Calculated properties

amorphous Ga-Zn oxide (Ga:Zn = 5:1), O atom (bonded to 2 Ga and 1 Zn; 3.69 Å from the defect) at an O vacancy holding two H (charge +2; as one H on metal and a hydroxyl; the missing O was bonded to 3 Ga; nearest metals Ga at 1.8 Å, Ga at 1.8 Å, Ga at 2.5 Å, Ga at 3.3 Å and Ga at 3.4 Å)
functional: LAK on r2SCAN geometries
remark: such values missed their lab check; a learned potential made the glass
quadrupole coupling C_Q of ¹⁷O: 4.87 MHz

amorphous InGaO_x (In/Ga = 1/5), O atom (bonded to 3 Ga; 3.80 Å from the defect) at an O vacancy (charge 0; the missing O was bonded to 4 Ga; nearest metals Ga at 1.5 Å, Ga at 2.0 Å, Ga at 2.3 Å, Ga at 2.4 Å and Ga at 3.3 Å)
functional: LAK on r2SCAN geometries
remark: such values missed their lab check; a learned potential made the glass
quadrupole coupling C_Q of ¹⁷O: 2.78 MHz

Ga2O3 in the amorphous state, O atom (bonded to 3 Ga at 1.81 to 2.05 Å) (the higher in coupling of 2 such), pristine, quenched model 8
functional: r2SCAN with semicore states
remark: such values missed their lab check; a learned potential made the glass
quadrupole coupling C_Q of ¹⁷O: 5.38 MHz